Within r2SCAN+rVV10//rev-vdW-DF2, the loss of one H atom from adsorbed SiHI3 to the Co/Si-terminated CoSi2(110) surface, leaving SiI3* and H* (remark: not checked against measurements) is found to have a surface reaction energy ΔE, each adsorbate in its own cell of -1.21 eV.
a cluster of 2 palladium atoms on a (0001)-oriented 4H-SiC substrate passivated with one H per uppermost Si atom (lowest form found, including any reaction with the surface) was studied in r2SCAN+rVV10 (remark: it reacts with the surface, and a lower structure may well be missing), where its minimum Pd–Pd distance within the cluster equals 2.71 Å, its nearest-neighbor distance to a surface H atom equals 1.68 Å, its total Bader charge of the cluster equals -0.28 e, its net Hirshfeld spin moment of the cluster equals 0.0 Bohr magnetons and its adhesion energy relative to the free cluster frozen in its supported geometry (positive = bound) equals 5.15 eV.
An O atom (bonded to 2 In and 1 Ga; 2.97 Å from the defect) at an O vacancy holding two H (charge +2; as one H on metal and a hydroxyl; the missing O was bonded to 2 In and 1 Ga; nearest metals Ga at 1.9 Å, In at 2.2 Å, In at 2.2 Å, In at 3.4 Å and In at 3.7 Å) in a-In-Ga-O (cation ratio In:Ga = 2:1) was studied in r2SCAN meta-GGA (remark: such values missed their lab check; a learned potential made the glass), where its ¹⁷O C_Q equals -6.29 MHz and its asymmetry parameter η of the electric field gradient tensor equals 0.73.
an unsupported (0001) nanosheet of 7 cation layers taken from the wurtzite polymorph of AlN (P6_3mc) (2×2 cell, with 3 × (OH⁻ added on the positive face and H⁺ added on the negative face), doped with 1 In for Al per 33 Å² cell, dopants in the outermost cation layer at the polarization's negative face) was studied in one-shot HSE06 on r2SCAN+rVV10 orbitals and geometries (remark: not checked against measurements), where its solution energy (taking up wurtzite InN and giving off wurtzite AlN) equals 0.681 eV per In.
Cl on O's site next to Zr on Al's site in α-Al2O3 in R-3c (charge 0, spin 1, about C1 symmetry, nucleus: O with 3 Al at 1.82 to 1.95 Å and 1 Zr at 2.31 Å, 2.31 Å from the atom with the most spin) was studied in r2SCAN on HSE06 geometries (remark: the ground state is unsure), where its ∫(ρ↑ − ρ↓) dV over the atom's Voronoi cell equals 0.041 electrons.
The recoil ejection of F from the surface of reconstructed a-HfO2 surface with F (kick along the outward normal to the F atom, which has 2 F-Hf bonds to the surface and lies 1.66 Å below the highest atom, 1.19 nm² cell at 0 K, one trajectory after a recoil of 10.02 eV) was studied in r2SCAN molecular dynamics (remark: a learned potential made the glass), where its local moment μ_F (within atomic spheres, t = 55.55 fs) equals 0.41 Bohr magnetons and its local moment μ_F (within atomic spheres, t = 68.13 fs) equals 0.42 Bohr magnetons.
Within RPBE ΔSCF on r2SCAN+rVV10 geometries, a Cl atom (bonded to 3 Ni of the surface) of reacted MoO2Cl2 (split into ClMoO2 (on Ni) and Cl (on Ni)) on bare Ni(111) surface (coverage 1.20 per nm²) (remark: not checked against measurements; other products may be lower) is found to have a Cl 2p3/2 binding energy shift relative to Cl bonded to Mo in gas-phase MoO2Cl2 (work function of the adsorbate-free surface added) of -2.92 eV.
The ligand transfer F* + Al(C2H5)3 → C2H5* + AlF(C2H5)2, which hands C2H5 to a top Ga atom (originally bonded to 5 F) on (01-12) GaF3 at the fivefold site (2.01 nm² cell) was studied in RPBE//r2SCAN+rVV10 (remark: not checked against measurements), where its energy of the most stable bound configuration located relative to reactants at infinite separation equals -1.75 eV and its ΔE from the most strongly bound state found to the isolated products equals 1.29 eV.